DFT results

According to PBEsol, In2AlB3N6 in Cm has an electron effective mass m* of 0.31 m0.

At the r2SCAN level, Mg2Ge3O8 in C2/m shows an electron effective mass m* of 0.34 m0.

According to PBE, Pb2ZrTiO6 in Amm2 (remark: doubtful) has an electron effective mass m* of 0.34 m0.

According to r2SCAN, Y3Na3Se5S in Cm (remark: doubtful) has an electron effective mass m* of 0.53 m0.

According to PBE, Al5GaSb5As in Pm has an electron effective mass m* of 0.08 m0.

According to AM05, ReK2I4Cl2 in I4/mmm has an electron effective mass m* of 0.93 m0.

Experimentally, MoS2 (P63/mmc) has an electron mass of 0.85 m_e (approximate, electron-doped surface layer, density of order 1e13 cm-2, ARPES). At the PBEsol level, rhombohedral moly disulfide shows an electron effective mass m* of 0.59 m0.

At the r2SCAN level, cesium potassium fluoride (CsKF2) in P4/mmm shows an electron effective mass m* of 0.49 m0.

At the RPBE level, MgZnGeO4 in Imma shows an electron effective mass m* of 0.31 m0.

At the GLLB-SC level, InAl2GaP4 in Cm shows an electron effective mass m* of 0.27 m0.

At the LDA level, TiSiO4 (titanium orthosilicate) in Pmc2_1 (remark: doubtful) shows an electron effective mass m* of 2.19 m0.

At the PBE level, Sn3O4 (tritin tetraoxide) in P4_2/mbc shows an electron effective mass m* of 0.30 m0.

At the PBE level, Hf2AlRbSO5 in Pmmm shows an electron effective mass m* of 0.47 m0.

At the PBE+D3(BJ) level, an atomically thin sheet of hafnium titanium sulfide (HfTiS4) in C2/c (layer count 1) (remark: doubtful) shows an electron effective mass m* of 0.60 m0.

At the rev-vdW-DF2 level, SnCdI3Br in Cm shows an electron effective mass m* of 0.55 m0.

According to r2SCAN+rVV10, a sheet of Janus SnSSe in P3m1 (2 layers) has an electron effective mass m* of 0.34 m0.

At the GLLB-SC level, Ba2N2C2S2ICl in Pm (remark: doubtful) shows an electron effective mass m* of 1.61 m0.

At the PBEsol level, Na2GeS3 in Cmc2_1 shows an electron effective mass m* of 0.41 m0.

According to PBEsol, yttrium scandium aluminum oxide (YScAl2O6) in R3 has an electron effective mass m* of 0.69 m0.

At the WC level, cadmium aluminum chromium sulfide (Cd2Al3CrS8) in R-3m shows an electron effective mass m* of 0.59 m0.

According to r2SCAN, MgGeN2 in R3m has an electron effective mass m* of 0.16 m0.

According to PW91, In3P2As in Imm2 (remark: doubtful: the gap is so narrow that the bands may be inverted) has an electron effective mass m* of 0.02 m0.

According to GLLB-SC, WMoS2Se2 in Pm (remark: doubtful) has an electron effective mass m* of 0.63 m0.

According to MS2, Ba2SeS3 in P1 (remark: doubtful) has an electron effective mass m* of 0.32 m0.